Zr5Ta3C4 (space group Cm)
functional: DFT-LDA
average DOS within approximately ±0.4 eV of the Fermi level: 0.579 states/eV per atom

Cu3Au-type Pt₃In, substitutional arsenic impurity at the indium site, dopant: As, 25%
functional: DFT-LDA
average DOS within approximately ±0.4 eV of the Fermi level: 0.548 states/eV per atom

Y4SnBi2 (space group I-42d), Pb substituting for Sn, 1 in 4
functional: GGA-PBEsol
average DOS within approximately ±0.4 eV of the Fermi level: 0.860 states/eV per atom

ordered Ti₅Ge₁.₅Si₁.₅ (space group Amm2), substitutional antimony impurity at the silicon site (site 2 of 2), substituted fraction x = 1/6
functional: HSE
average DOS within approximately ±0.4 eV of the Fermi level: 0.446 states/eV per atom